Simulation summary

BaZnAl4Si2 (P4/mmm, #123) by PBEsol -> formation energy from the elements -0.18 eV/atom
Cu2GaAlO4 (C2/c, #15) by HSE06 -> formation energy from the elements -1.80 eV/atom
Hf7AgB12Bi (P3m1, #156) by r²SCAN -> formation energy from the elements -0.90 eV/atom
LiSnP (R3m, #160) by r2SCAN+rVV10 -> formation energy from the elements -0.36 eV/atom
Y5Ru3 (I4/mcm, #140) by r²SCAN -> formation energy from the elements -0.28 eV/atom
LiB4 (P2/m, #10) by r²SCAN -> formation energy from the elements -0.19 eV/atom
HgBeTe2 (Pmc21) by r2SCAN+rVV10 -> formation energy from the elements -0.28 eV/atom
CsLa24O36 (C2/m, #12) by r²SCAN -> formation energy from the elements -3.56 eV/atom
AlTaO4 (Pbcn, #60) by r²SCAN -> formation energy from the elements -3.21 eV/atom
Ba4Cu2MgScO5Te2F (P4/nmm, #129) by HSE06+D3 -> formation energy from the elements -2.54 eV/atom
Ca3TaSi2B3O14 (P321, #150) by r²SCAN -> formation energy from the elements -3.02 eV/atom
La2Zn2O2Te2Se (I-4m2, #119) by r²SCAN -> formation energy from the elements -2.12 eV/atom
Cs2Au2SnS4 (Fddd) by r2SCAN+rVV10 -> formation energy from the elements -0.84 eV/atom
GaOF (Pmmn) by optB86b-vdW -> formation energy from the elements -2.25 eV/atom
type-I clathrate Ge15P8Te4 by r2SCAN+rVV10 -> formation energy from the elements 0.00 eV/atom
ordered Sn0.25Ge0.5Si0.25 (C2/c, #15) by r²SCAN -> formation energy from the elements 0.08 eV/atom
Cu3Pa7O19 (P6_3/m, #176) by r²SCAN -> formation energy from the elements -3.29 eV/atom
SmAgTiO4 (P-42_1m, #113) by r²SCAN -> formation energy from the elements -2.82 eV/atom
YCu3Ti4O12 (Im-3, #204) by r²SCAN -> formation energy from the elements -2.66 eV/atom
AcB2C (R-3m, #166) by r²SCAN -> formation energy from the elements -0.38 eV/atom
ordered In0.25Ga0.75Te (P2_1/c, #14) by r2SCAN+rVV10 -> formation energy from the elements -0.41 eV/atom
Mg2P2Se6 (R-3, #148) by HSEsol -> formation energy from the elements -0.73 eV/atom
Bi7SbO12 (Pm, #6) by r²SCAN -> formation energy from the elements -1.28 eV/atom
La3RhC4 (C2/m, #12) by r2SCAN+rVV10 -> formation energy from the elements -0.42 eV/atom